DFT results

Compound; Space group; Case; Method; Remark; Result
HI adsorbed on amorphous HfO2 with 6.7 OH per nm²; -; coverage 0.84 per nm², intact; rev-vdW-DF2//r2SCAN+rVV10; "not checked against measurements; one small patch, and a learned potential made the glass; at best metastable, as a reacted form is lower in r2SCAN+rVV10"; binding energy to the surface (negative if bound) -0.45 eV
PbZnBa; P6₃/mmc, no. 194; r2SCAN structure; PBEsol + Boltzmann transport with a constant mean free path; not checked against measurements; "orbital MR (B ⊥ I, Bλ = 100 T nm, three-axis average) 1.8 %; orbital MR (B ⊥ I, Bλ = 1000 T nm, three-axis average) 79 %; ordinary (orbital) longitudinal magnetoresistance averaged over three axes at a field–mean-free-path product of 100 T nm 0.18 %; ordinary (orbital) longitudinal magnetoresistance averaged over three axes at a field–mean-free-path product of 1000 T nm 2.7 %"
wurtzite Al₀.₆₇Sc₀.₃₃N in which Zn replaces 12.5% of the cations and 4.17% of the N sites are left vacant for charge compensation; -; stress-free, one quasi-random Al26Sc16Zn6N46 cell, uniform polarization reversal through the layered hexagonal structure; PBEsol; -; switched charge density along c divided by two (Ps) 84.0 μC cm⁻²
H atom loss on electron ionization of gaseous NbH₃ leaving a rearranged NbH₂⁺ cation and 2 free electrons; -; -; r2SCAN-D4//ωB97X-D3(BJ); "not checked against measurements; a structure keeps a stray imaginary mode"; reaction threshold energy from thermochemistry at 0 K 9.85 eV